First-principles data

compound; system; method; remark; ⁷¹Ga NMR quadrupolar coupling parameter C_Q [MHz]; ηQ
amorphous Ga-Zn-O with Ga:Zn = 2:1; "Ga atom (bonded to 4 O; 2.99 Å from the defect) at an O vacancy holding two H (charge +2; as one H on metal and a hydroxyl; the missing O was bonded to 2 Ga and 1 Zn; nearest metals Ga at 1.8 Å, Ga at 1.9 Å, Zn at 3.2 Å, Ga at 3.4 Å and Ga at 3.5 Å)"; DFT (r2SCAN); "such values missed their lab check; a learned potential made the glass"; -28.9; 0.68